Calculations on the Fe-W-Co-Ni compound FeW3Co2Ni2 in Cmm2, orthorhombic with MACE-MPA-0 (machine-learned potential) yield a shear modulus (Hill average) of 99.66 GPa, a Young's modulus (Hill average) of 263.8 GPa, a highest zone-centre vibration of the computed cell of 235.2 cm⁻¹ and an energy of mixing from W2CoNi and Fe2CoNi in the Pmmm structure of 13.83 meV/atom.

Calculations on a neutral Rh-on-P antisite in dirhodium phosphide (Rh2P) in Fm-3m, cubic (24-atom supercell, Rh-rich conditions) with LDA (remark: doubtful: it includes the strain energy of another functional's geometry) yield a defect formation energy of 2.7 eV.

With r2SCAN, we obtain for Sn-site Sb in cadmium tin telluride (CdSnTe3) in R3m, rhombohedral (substituted fraction x = 1/7) a density of states within about 0.4 eV of the Fermi level of 0.539 states/eV per atom.

Calculations on SnSi2CGe2 in P3m1 with r2SCAN yield a lattice constant a of 3.800 Å and a lattice constant c of 9.340 Å.

With PBE, we obtain for In2GaSbAs2 (11-20) in P3m1, trigonal (4.4 Å thin film) a calculated smallest direct gap of 1.560 eV.

Calculations on rocksalt sodium bromide (1 1 0) in Fm-3m, cubic (8.4 Å thin film) with LDA yield an ionization energy of 6.2 eV.

Calculations on the (110) surface of beta-cristobalite SiO2 in I-42d (5.3 Å film) with Tersoff (force field) yield a surface energy of 2.5 J/m2. In the lab, SiO2 (amorphous) shows a mean surface energy of 0.259 J/m² (296 K, heat of solution).

Calculations on the (010) surface of Ga4AlAs5 in Cm (8.2 Å film) with MACE-MPA-0 (machine-learned potential) yield a surface energy of 0.6 J/m2.

Calculations on lutetium iron vanadium oxide (LuFeVO4) in R3m, rhombohedral with PBE yield a lattice constant a of 3.386 Å and a lattice constant c of 26.00 Å.

Calculations on K-site Mg in lithium potassium silver fluoride (Li2KAgF4) in I-4, tetragonal (substituted fraction x = 1/4) with PBE yield a mean distance from the doped site to its 4 nearest neighbours of 1.961 Å and a change in volume per atom of 0.926 %.

Calculations on Cu-site Al in copper(II) bromide (CuBr2) in C2/m, monoclinic (biaxial ε_∥ = -0.8% on (001), 25% Al) with PBE+D3 (remark: doubtful: the average over energy may be far from the value at the Fermi level itself, and can even change the other way) yield a density of states within about 0.4 eV of the Fermi level of 0.534 states/eV per atom.

Calculations on ordered Al0.5In0.25Ga0.25P0.75As0.25 in Cm, monoclinic with PBE yield an energy of formation of -0.4 eV/atom.

With PBE, we obtain for a thin (001)-oriented layer of Pd-Al compound PdAl (thickness of about 7 Å, with substitution of the outermost Al by Hf) a work function of 3.6 eV.

With HSE06, we obtain for a thin (11-20)-oriented layer of MgSnCTe (thickness: approx. 8 Å, indexing: ordered cell, substitution: S for outermost Te) (remark: doubtful: the step to a band edge, which was taken from another method's bands, may not hold here) a calculated band gap of 0.0 eV.

Calculations on cobalt iron nickel phosphide (Co3Fe2NiP4) in Pmm2, orthorhombic with LDA (remark: doubtful: it includes the strain energy of another functional's geometry) yield an energy of formation of -0.6 eV/atom.

Calculations on Ti2Nb3CN4 in Immm, orthorhombic with PBEsol yield an energy of formation of -1.4 eV/atom.